CsK3F4 (C2/m)
functional: hybrid DFT (HSE06)
theoretical smallest direct gap: 7.75 eV
D_calc: 3.15 g/cc
energy above the convex hull of competing phases: 22 meV atom⁻¹

CsNO2 (P3121)
functional: r2SCAN+rVV10
energy above the convex hull of competing phases: 0 meV atom⁻¹

NaGa4Br5 (Cmcm)
functional: r2SCAN+rVV10
volume per atom: 27.0 Å3/atom

MnF3 (Pnma)
functional: r2SCAN+U
D_calc: 3.55 g/cc
energy above the convex hull of competing phases: -79 meV atom⁻¹
experiment: MnF3 (triclinic, distorted rhombohedral, P-1): density = 3.66 g/cm³ (powder, X-ray diffraction)

Ba2Mn2SnAs4 (P-4m2)
functional: r2SCAN+rVV10
magnetic moment per atom: 0.00 Bohr magnetons per atom

CaMg2Pt (Cmcm)
functional: DFT (PBE)
magnetic moment per atom: 0.00 Bohr magnetons per atom

KTaSe3 (P63mc)
functional: r2SCAN+rVV10
magnetic moment per atom: 0.00 Bohr magnetons per atom

Rb5I3BrCl (R3m)
functional: a learned potential, quasi-harmonic to first order, on a structure that the potential relaxed and DFT didn't
orientationally averaged coefficient of linear thermal expansion α at 300 K from a machine-learned interatomic potential: 34.7 10⁻⁶/K
average Grüneisen parameter at 300 K from a machine-learning potential: 1.52
thermal pressure coefficient at 300 K from a machine-learning potential: 1.43 MPa/K
axial thermal expansivity along a at T = 300 K using a machine-learned force field: 35.4 10⁻⁶/K
linear thermal expansion coefficient along the b axis at 300 K from a machine-learned potential: 35.4 10⁻⁶/K
axial thermal expansivity (1/c)(dc/dT) at 300 K from an ML potential: 33.2 10⁻⁶/K

SrIr2Be2 (I4/mmm)
functional: DFT (PBE)
volume per atom: 16.2 Å3/atom

NiFe3O6 (P1)
functional: r2SCAN+U
remark: the magnetic order is undecided
largest site-resolved magnetic moment: 3.87 μB
μ_0M: 0.47 T
energy gain of the FM state over the most stable alternative spin configuration: -133.1 meV per magnetic atom

TlMnCl3 (Pnma)
functional: r2SCAN+U
volume per atom: 25.3 Å3/atom

RbCoBr3 (P4/mmm)
functional: r2SCAN+rVV10
crystal binding energy relative to isolated atoms: 3.15 eV atom⁻¹

fergusonite LuTaO4 (C2/c)
functional: DD-r2SCANH with spin-orbit coupling
smallest vertical gap relative to the band gap E_g, both from DD-r2SCANH: 0.15 eV

Rb2AgRuCl6 (C2/m)
functional: r2SCAN+rVV10
ΔE_f: -1.41 eV atom⁻¹

EuMoO4Br (C2/m)
functional: DFT (r2SCAN)
volume per atom: 18.9 Å3/atom

Th6O3N3Te8 (Amm2)
functional: the learned potential PET-MAD, at its own relaxed structure and not DFT's
equilibrium volume predicted by a machine-learned interatomic potential: 24.00 Å3/atom
formation energy from a machine learning potential at its own optimized geometries: -2.045 eV atom⁻¹
machine-learned force field energy above the hull of competing phases at MLFF-optimised geometries: 47 meV atom⁻¹